{"compound": "I4/mmm Ba2ZnN2 (001)/P6_3/mmc WSe2 (0001) heterojunction, coincidence cell 2", "method": "r2SCAN+rVV10 with HSE06 band edges", "barrier height for holes going from the film to the substrate [eV]": 0.720, "barrier height for electrons going from the substrate to the film [eV]": 0.488}
{"compound": "single-layer Bi2Te3/Cr (110)", "method": "r2SCAN+rVV10", "remark": "the sheet didn't stay whole", "unrelaxed work of separation W_sep [J m⁻²]": 3.39, "interfacial spacing [angstrom]": 2.17, "work function Φ of the contact [eV]": 4.90, "sheet-induced vacuum level shift [eV]": -0.480}
{"compound": "Pnma TcP3 (100) on Pca2_1 HfO2 (100)", "method": "r2SCAN+rVV10", "work of separation [J m⁻²]": 0.817, "closest atomic contact across the interface [angstrom]": 1.64, "interfacial dipole energy [eV]": 0.357}
{"compound": "Tl(0001) on ZnWO4(010) (wolframite structure)", "method": "r2SCAN+rVV10", "interfacial separation [angstrom]": 2.61}
{"compound": "R-3m Al4C3 (0001) on Fd-3m C (111)", "method": "r2SCAN+rVV10", "closest atomic contact across the interface [angstrom]": 1.88}
{"compound": "F-43m InP (110)/Cmcm CaPtO3 (110) heterojunction", "method": "r2SCAN+rVV10 with HSE06 band edges", "barrier height for holes going from the film to the substrate [eV]": -0.307, "barrier height for electrons going from the substrate to the film [eV]": -2.03}
{"compound": "Ni5O6", "space_group": "C2/m, No. 12", "method": "r²SCAN", "K0 [GPa]": 171}
{"compound": "Pm-3m HoHg (100) on Immm K2PtS2 (001)", "method": "r2SCAN+rVV10", "remark": "this method failed a lab check: work of separation", "work of separation [J m⁻²]": 0.710}
{"compound": "I4/mmm In (001) on P-3m1 PtS2 (0001)", "method": "r2SCAN+rVV10 with HSE06 band edges", "remark": "this method failed a lab check: a barrier's change between two metals on one substrate", "n-type Schottky barrier [eV]": 0.441, "p-type Schottky barrier [eV]": 0.759}
{"compound": "La3ThAs4", "space_group": "Cmmm, No. 65", "method": "r²SCAN", "calculated density [g/cm3]": 6.79, "energy above the lowest-energy combination of other phases [meV/atom]": 2, "cohesive energy Ec [eV per atom]": 5.46, "D(EF) [per eV per atom]": 0.26}
{"compound": "Pm-3m CoAl (110) on P-4m2 Ga2AsP (100) [zincblende (110)]", "method": "r2SCAN+rVV10 with HSE06 band edges", "remark": "this method failed a lab check: a barrier's change between two metals on one substrate", "n-type Schottky barrier [eV]": 0.603, "p-type Schottky barrier [eV]": 1.16}
{"compound": "Pm-3m LaZn (110) on F-43m GaP (110)", "method": "r2SCAN+rVV10 with HSE06 band edges", "remark": "this method failed a lab check: a barrier's change between two metals on one substrate", "n-type Schottky barrier [eV]": 1.07, "p-type Schottky barrier [eV]": 1.15}
{"compound": "1L-LaOI/1L-BiOI", "method": "HSE06 with r2SCAN's spin-orbit shift", "calculated bandgap of the bottom layer [eV]": 2.01, "calculated bandgap of the top layer [eV]": 4.50}
{"compound": "1L-YOBr/1L-WTeS", "method": "r2SCAN+rVV10", "binding energy between the layers [meV Å⁻²]": 13.5, "interlayer spacing [angstrom]": 3.45, "interface dipole potential step [eV]": -0.0817}
{"compound": "Pm-3m Ni3Ge(100) on Pm-3m CsPbF3(100), fit 2", "method": "r2SCAN+rVV10", "remark": "this method failed a lab check: work of separation", "work of separation [J m⁻²]": 0.712}
{"compound": "R-3 MnTiO3 (01-12) on Cmce Bi2TeO6 (010)", "method": "r2SCAN+rVV10", "work of separation [J m⁻²]": 1.82, "closest atomic contact across the interface [angstrom]": 1.86, "interfacial dipole energy [eV]": -1.39}